Computed values

Ni2O6Sr3 (R-3c, no. 167), temperature: 300 | Boltzmann equation in r2SCAN+U (remark: without scattering by spins) | mean lattice thermal conductivity in r2SCAN+U at 300 K: 4.96 W/(m K) | lattice thermal conductivity in its worst direction at 300 K by the Boltzmann equation in r2SCAN+U: 4.69 W/(m K) | ratio of the best direction's lattice thermal conductivity to the worst's at 300 K by the Boltzmann equation in r2SCAN+U: 1.18
delafossite CuCoO2 (R-3m), temperature: 300 | Boltzmann equation in r2SCAN+U | mean lattice thermal conductivity in r2SCAN+U at 300 K: 118.9 W/(m K) | lattice thermal conductivity in its worst direction at 300 K by the Boltzmann equation in r2SCAN+U: 114.23 W/(m K) | ratio of the best direction's lattice thermal conductivity to the worst's at 300 K by the Boltzmann equation in r2SCAN+U: 1.06 | mean width of the phonons, as a share of their frequency, at 300 K by the Boltzmann equation in r2SCAN+U: 1.69 % | share of the lattice thermal conductivity that is tunnelling between modes at 300 K by the Boltzmann equation in r2SCAN+U: 0.07 %
CsCuO (I4/mmm), temperature: 300 | Boltzmann equation in r2SCAN+U | mean lattice thermal conductivity in r2SCAN+U at 300 K: 1.21 W/(m K) | lattice thermal conductivity in its worst direction at 300 K by the Boltzmann equation in r2SCAN+U: 1.15 W/(m K) | ratio of the best direction's lattice thermal conductivity to the worst's at 300 K by the Boltzmann equation in r2SCAN+U: 1.15 | mean width of the phonons, as a share of their frequency, at 300 K by the Boltzmann equation in r2SCAN+U: 4.40 % | share of the lattice thermal conductivity that is tunnelling between modes at 300 K by the Boltzmann equation in r2SCAN+U: 12.00 %
Co3Mn7O11 (P21, no. 4), temperature: 300 | Boltzmann equation in r2SCAN+U (remark: without scattering by spins) | mean lattice thermal conductivity in r2SCAN+U at 300 K: 2.22 W/(m K) | lattice thermal conductivity in its worst direction at 300 K by the Boltzmann equation in r2SCAN+U: 1.65 W/(m K) | ratio of the best direction's lattice thermal conductivity to the worst's at 300 K by the Boltzmann equation in r2SCAN+U: 1.75
Be2CrCuO4 (P-3m1, no. 164), temperature: 300 | Boltzmann equation in r2SCAN+U (remark: without scattering by spins) | mean lattice thermal conductivity in r2SCAN+U at 300 K: 78.7 W/(m K) | lattice thermal conductivity in its worst direction at 300 K by the Boltzmann equation in r2SCAN+U: 54.93 W/(m K) | ratio of the best direction's lattice thermal conductivity to the worst's at 300 K by the Boltzmann equation in r2SCAN+U: 1.65
MgCoMo4O8 (F-43m), temperature: 300 | Boltzmann equation in r2SCAN+U (remark: without scattering by spins) | mean lattice thermal conductivity in r2SCAN+U at 300 K: 21.4 W/(m K) | lattice thermal conductivity in its worst direction at 300 K by the Boltzmann equation in r2SCAN+U: 21.41 W/(m K) | ratio of the best direction's lattice thermal conductivity to the worst's at 300 K by the Boltzmann equation in r2SCAN+U: 1.00
Cu2HgO4Rb4 (C2/m, no. 12), temperature: 300 | Boltzmann equation in r2SCAN+U | mean lattice thermal conductivity in r2SCAN+U at 300 K: 0.70 W/(m K) | lattice thermal conductivity in its worst direction at 300 K by the Boltzmann equation in r2SCAN+U: 0.57 W/(m K) | ratio of the best direction's lattice thermal conductivity to the worst's at 300 K by the Boltzmann equation in r2SCAN+U: 1.41 | mean width of the phonons, as a share of their frequency, at 300 K by the Boltzmann equation in r2SCAN+U: 5.80 % | share of the lattice thermal conductivity that is tunnelling between modes at 300 K by the Boltzmann equation in r2SCAN+U: 32.00 %
CuO2Pt (Pmna, no. 53), temperature: 300 | Boltzmann equation in r2SCAN+U (remark: without scattering by spins) | mean lattice thermal conductivity in r2SCAN+U at 300 K: 51.6 W/(m K) | lattice thermal conductivity in its worst direction at 300 K by the Boltzmann equation in r2SCAN+U: 42.18 W/(m K) | ratio of the best direction's lattice thermal conductivity to the worst's at 300 K by the Boltzmann equation in r2SCAN+U: 1.37
Cu2Ta4O11 (C2/c), temperature: 300 | Boltzmann equation in r2SCAN+U | mean lattice thermal conductivity in r2SCAN+U at 300 K: 2.16 W/(m K) | lattice thermal conductivity in its worst direction at 300 K by the Boltzmann equation in r2SCAN+U: 1.68 W/(m K) | ratio of the best direction's lattice thermal conductivity to the worst's at 300 K by the Boltzmann equation in r2SCAN+U: 1.77 | mean width of the phonons, as a share of their frequency, in r2SCAN+U at 300 K: 3.8 % | share of the lattice thermal conductivity that is tunnelling between modes at 300 K by the Boltzmann equation in r2SCAN+U: 30.74 %
MoO3 (molybdenum(VI) oxide) (R3c, no. 161), temperature: 300 | Boltzmann equation in r2SCAN+U | mean lattice thermal conductivity in r2SCAN+U at 300 K: 5.64 W/(m K) | lattice thermal conductivity in its worst direction at 300 K by the Boltzmann equation in r2SCAN+U: 5.64 W/(m K) | ratio of the best direction's lattice thermal conductivity to the worst's at 300 K by the Boltzmann equation in r2SCAN+U: 1.00 | mean width of the phonons, as a share of their frequency, at 300 K by the Boltzmann equation in r2SCAN+U: 2.12 % | share of the lattice thermal conductivity that is tunnelling between modes at 300 K by the Boltzmann equation in r2SCAN+U: 5.08 %
MgNiO2 (R-3m, no. 166), temperature: 300 | Boltzmann equation in r2SCAN+U (remark: without scattering by spins) | mean lattice thermal conductivity in r2SCAN+U at 300 K: 20.4 W/(m K) | lattice thermal conductivity in its worst direction at 300 K by the Boltzmann equation in r2SCAN+U: 15.22 W/(m K) | ratio of the best direction's lattice thermal conductivity to the worst's at 300 K by the Boltzmann equation in r2SCAN+U: 1.51